DFT results

## alpha-aluminum(III) oxide, Ru(Al) center, overall spin moment 1 μB when the defect charge is -2, 2 μB when it is -3, metastable arrangement when it is -2
DFT (r2SCAN) results
remark: one charge is never the lowest (negative U); such values missed their lab check
ΔE_rel at q = -2, initial geometry q = -3: 1.70 eV
S (q = -2, from the q = -3 geometry): 47
energy of the effective phonon mode at charge -2, 1D configuration coordinate for the -2/-3 transition: 30 meV
energy of the effective phonon mode at charge -3, 1D configuration coordinate for the -2/-3 transition: 29 meV

## host Hf-O bond close to the interface of an amorphous HfO2 film on amorphous In3GaZn2O8, 1.7 Å into the amorphous HfO2 from interface 1, total charge 0, reaction: among the atoms of Hf-O + H2, a step that breaks Zn-O and H-H and forms In-H, Zn-O and O-H
HISS + transition-state theory with a kT/h prefactor results
remark: one path at one site in one model; a more direct path may be much lower; not checked against measurements
lg(k_f/s⁻¹), ZPE-corrected, at 125 °C: 7.8
lg(k_f/s⁻¹), ZPE-corrected, at 400 °C: 10.1
log10(k_rev/s⁻¹) with zero-point energy correction at 125 °C: 5.6
log10(k_rev/s⁻¹) with zero-point energy correction at 400 °C: 8.8

## single Au atom on unsupported pristine monolayer hexagonal BN at 2% equibiaxial tensile strain
rev-vdW-DF2 on r²SCAN+rVV10 geometries results
remark: not checked against measurements
penetration barrier through the sheet from the landing site: 7.95 eV

## aluminium nitride (AlN), Ag(Al) center
DD-RSH-CAM results
emission linewidth at 300 K for electron capture by the -1 charge state: 0.55 eV

## H-covered Si(001)-2×1, strained by +3.0% in its plane, reaction BH3(g) + H* → BH2* + H2(g) (exchange with a surface group; the two bonds swap partners) at a surface Si atom, 2.51 nm² cell
ωB97M-V//r²SCAN+rVV10 results
remark: not checked against measurements
E_ads of the unreacted molecule (negative = bound): -0.70 eV
energy of the separated products relative to the separated reactants: 0.05 eV
product-complex energy relative to the separated reactants (products adsorbed, not yet desorbed): -0.01 eV
desorption energy of the gas-phase product: 0.06 eV

## reaction hfac* + HI* → Hhfac* + I* on Ru(0001), Hhfac: hexafluoroacetylacetone (enol), hfac: hexafluoroacetylacetonate
harmonic transition-state theory on r²SCAN+rVV10//rev-vdW-DF2 results
remark: the same calculation in rev-vdW-DF2 missed its lab check on barriers
base-10 logarithm of the per-site reverse rate constant in s⁻¹ at 300 °C and unit coverages: -2.9

## α-quartz SiO2 (space group P3221), interstitial O next to interstitial O, charge 0, spin 1, about C1 symmetry, nucleus: O with 2 Si at 1.61 to 1.62 Å, 3.2 Å from the atom with the most spin
hybrid DFT (HSE06) results
smallest-magnitude principal value of the ¹⁷O hyperfine tensor: -0.20 MHz
intermediate-magnitude principal value of the ¹⁷O hyperfine tensor: -0.30 MHz
oxygen-17 hyperfine interaction tensor eigenvalue farthest from zero: -3.17 MHz
core-polarisation term of the isotropic ¹⁷O HFCC: 0.48 MHz

## wurtzite AlN with B on 4.17% of the cation sites, stress-free, one quasi-random Al46B2N48 cell
DFT-PBEsol results
piezoelectrically stiffened longitudinal sound velocity along the c axis: 10.92 km s⁻¹

## C(CH2CH2)CHCHCHCH ring adsorbed on Mo(110)
rev-vdW-DF2 results
minimum adsorbate–surface C–Mo distance: 2.24 Å
minimum adsorbate–surface H–Mo distance: 2.12 Å
longest C-C bond length in the adsorbate: 1.54 Å

## amorphous InZnO_x (In/Zn = 1/3), O atom (bonded to 1 In and 2 Zn; 3.24 Å from the defect) at an O vacancy holding one H (charge -1; as H on metal; the missing O was bonded to 1 In and 3 Zn; nearest metals Zn at 2.0 Å, Zn at 2.1 Å, Zn at 2.4 Å, In at 2.5 Å and Zn at 3.1 Å)
DFT (r2SCAN) results
remark: not checked against measurements; a learned potential made the glass; it may ionize in a larger cell; metals trap two of the electrons, and in HSE06 such forms are almost never as stable as charge +1; includes a lasting rearrangement of the glass; without the cell's charged background, about 0.2 eV higher per unit of positive charge; with the core hole its sign may differ
initial-state O 1s core-level shift (CLS) from the mean O binding energy in the defect-free film: -0.56 eV
defect-induced initial-state shift in the O 1s binding energy of the same atom: -0.06 eV

## electron-impact dissociative attachment of CH2FCHF2 gas forming CH2FCHF and F⁻, parent molecule: 1,1,2-trifluoroethane
r²SCAN-D4//ωB97X-D3(BJ) results
remark: not checked against measurements
0 K thermochemical threshold energy: 1.59 eV

## clean (100) surface of TiN, H2 adsorbed on a full inhibitor layer of pyridine (bound by pyridine → C5H4N* + ½ H2; 4.5 per nm²), 1.78 nm² of surface per supercell
r²SCAN+rVV10 results
remark: this method missed its lab check on layers' densities and losses
molecular E_ads, negative for exothermic adsorption: -0.18 eV